First-principles data

We ran HSE06 on MgP2Sr2 (space group P2_1/c) and found that its computed VBM–CBM gap is 2.42 eV.